Calculated properties

Task: estimate the r2SCAN result for Y2Zr2O7 in No. 6.
Answer: net magnetic moment 0.00 μB/atom

Q: What does r2SCAN+rVV10 give for ordered GaTe0.5Se0.5 in No. 8?
A: The shear modulus is 17 GPa and the Young's modulus is 42 GPa.

Task: estimate the r2SCAN with spin-orbit coupling in second variation result for Fe2NiGa in No. 129.
Answer: orbital moment of the most magnetic atom in r2SCAN 0.042 μB

Q: What does HSE06 give for BaHg3Sc2Os2O12 in No. 201?
A: The calculated band gap is 1.48 eV.

In the lab, Ag2GeO3 (phase not stated) shows a band gap of 1.8 eV.
Q: What does DD-r2SCANH with spin-orbit coupling give for Ag2GeO3 in No. 36?
A: The calculated band gap is 1.64 eV.

Q: What does r2SCAN give for Ca2CuSe3 in No. 12?
A: The volume is 24.1 Å³/atom.

Q: What does r2SCAN give for Sr5Mo3O12 in No. 14?
A: The bulk modulus is 143 GPa.

Task: estimate the r2SCAN result for NbCrCo2 in No. 123.
Answer: largest atomic moment 2.69 μB, magnetisation 0.00 T, size of the spin polarisation at Fermi level 0.00 % and lead of parallel spins over the best other order -9 meV per magnetic atom

Q: What does r2SCAN give for RbNbO3 in No. 148?
A: The density is 4.62 g/cm³, the energy above competing phases is 9 meV/atom and the cohesive energy is 5.86 eV/atom.

Q: What does derived from DFT (r2SCAN) give for InAl(OH)2F4 in Imma?
A: The band gap of the r2SCAN run from which G0W0 starts is 4.53 eV.

Q: What does r2SCAN+rVV10 give for Cu(C10H10N4)(NO3)2 in No. 2?
A: The bulk modulus is 20 GPa.

Task: estimate the r2SCAN result for ReFe16Al34 in No. 87.
Answer: volume 12.8 Å³/atom

Q: What does r2SCAN give for Au2Ga2SiO4 in No. 148?
A: The net magnetic moment is 0.00 μB/atom.

Q: What does r2SCAN give for the (211) surface of NaBaTiTaO6 in No. 216?
A: The surface energy is 1.08 J/m2.

Q: What does r2SCAN+U+rVV10 give for CrVF7 in C2221?
A: The net magnetic moment is 0.00 μB/atom.

Task: estimate the r2SCAN result for TiV5ZnGa in No. 65.
Answer: shear modulus 74 GPa and Young's modulus 187 GPa

Task: estimate the r2SCAN result for CuAuS in No. 63.
Answer: bulk modulus 66 GPa

Q: What does r2SCAN give for YRu2O5 in No. 62?
A: The volume is 11.1 Å³/atom.

Task: estimate the r2SCAN result for MgB2C6 in No. 22.
Answer: density 2.22 g/cm³, energy above competing phases 70 meV/atom, cohesive energy 6.70 eV/atom and states at Fermi level 0.02 per eV per atom

Q: What does r2SCAN+rVV10 give for Zr3CO4 in No. 131?
A: The formation energy is -2.79 eV/atom.

Task: estimate the r2SCAN result for CrRhAs in No. 189.
Answer: bulk modulus 161 GPa

Q: What does r2SCAN give for PrYCr4Si4 in No. 123 (remark: 4f moments left out)?
A: The net magnetic moment is 0.00 μB/atom.

Task: estimate the HSE06 result for CuMg4V2O10 in No. 12.
Answer: calculated band gap 0.48 eV

Q: What does r2SCAN+rVV10 give for Tl3GaSb4 in I-43m?
A: The formation energy is 0.15 eV/atom.